Simulation summary

## polar o-phase (Pca21) Hf0.5Zr0.5O2 (110) film with 16 layers of metal ions and vacuum on both sides, polarization along the c axis, alternating Hf/Zr layers, bare surfaces
one-shot HSE06 on r2SCAN+rVV10 orbitals and geometries results
remark: not checked against measurements; the k-mesh can miss a band edge
ionisation energy (mean of both faces): 6.58 eV
mean electron affinity of the two faces: 1.38 eV
computed band-gap energy (counting any surface states): 5.20 eV

## a free-standing (001) film of 6 cation layers cut from monoclinic (P21/c) HfO2, with 2 NH3 taken up on each face per 26 Å² cell
HSE06 on r2SCAN+rVV10 geometries results
remark: not checked against measurements; sensitive to the arrangement of H; the k-mesh can miss a band edge
ionisation energy (mean of both faces): 4.98 eV

## polar o-phase (Pca21) ZrO2 (110) film with 8 layers of metal ions and vacuum on both sides, polar c direction, relaxed lateral lattice parameters, as-cut area basis, both faces bare
one-shot HSE06 on r2SCAN+rVV10 orbitals and geometries results
remark: not checked against measurements; the k-mesh can miss a band edge
ionisation energy (mean of both faces): 6.67 eV
mean electron affinity of the two faces: 1.44 eV
computed band-gap energy (counting any surface states): 5.23 eV

## unsupported (100) thin film of brookite-phase TiO2 with 8 cation layers, indices in the a, b, c = 9.2, 5.4, 5.1 Å setting, adsorbate-free
HSE06 on r2SCAN+rVV10 geometries results
remark: not checked against measurements; the k-mesh can miss a band edge
ionisation energy (mean of both faces): 8.81 eV
mean electron affinity of the two faces: 4.96 eV
computed band-gap energy (counting any surface states): 3.85 eV